Computed values

Calculations on rhombohedral La4ZrN4 (R-3m, rhombohedral) with DFT-r2SCAN yield a net magnetization of 0.00 μB/atom.
With DFT-PBEsol, we obtain for cubic ZrW2 (Fd-3m, cubic) a net magnetization of 0.00 μB/atom.
With DFT-r2SCAN, we obtain for cubic HfWTc2 (Fm-3m, cubic) a net magnetization of 0.00 μB/atom.
With DFT-r2SCAN, we obtain for monoclinic Pb15Ti16ReO48 (Cm, monoclinic) (remark: the magnetic order is undecided) a net magnetization of 0.00 μB/atom.
With DFT-HSE06, we obtain for tetragonal Ba2TiO4 (dibarium titanate) (I4/mmm, tetragonal) a net magnetization of 0.00 μB/atom.
Calculations on trigonal CaMg3Al8 (P3m1, trigonal) with DFT-r2SCAN yield a net magnetization of 0.00 μB/atom.
Calculations on rhombohedral Mg3Ni3MnO8 (R-3m, rhombohedral) with r2SCAN+U yield a net magnetization of 0.20 μB/atom.
Calculations on SrPb7Ti8O24 (Pm-3m) with DFT-HSE06 yield a net magnetization of 0.00 μB/atom.